{"compound": "MgGa2Te4", "space_group": "I-4", "method": "AM05", "remark": "doubtful: it includes the strain energy of another functional's geometry", "ΔEf [eV atom⁻¹]": -0.45}
{"compound": "YHfPt4Al2", "space_group": "#187", "method": "SCAN", "remark": "doubtful: it includes the strain energy of another functional's geometry", "ΔEf [eV atom⁻¹]": -1.41}
{"compound": "Zr2NiSn", "space_group": "P21/m", "method": "PBEsol", "ΔEf [eV atom⁻¹]": -0.49}
{"compound": "ordered In0.75Ga0.25Te", "space_group": "#160", "method": "TPSS", "remark": "doubtful: it includes the strain energy of another functional's geometry", "ΔEf [eV atom⁻¹]": -0.29}
{"compound": "Mo6RhCu", "space_group": "#200", "method": "HSE06", "remark": "doubtful: it includes the strain energy of another functional's geometry", "ΔEf [eV atom⁻¹]": 0.15}
{"compound": "Ta3NbAs4S4", "space_group": "#6", "method": "BEEF-vdW", "ΔEf [eV atom⁻¹]": -0.48}
{"compound": "NbNiPt2", "space_group": "#59", "method": "HSE06", "remark": "doubtful: it includes the strain energy of another functional's geometry", "ΔEf [eV atom⁻¹]": -0.70}
{"compound": "B12SiC", "space_group": "#160", "method": "rSCAN", "remark": "doubtful: it includes the strain energy of another functional's geometry", "ΔEf [eV atom⁻¹]": -0.01}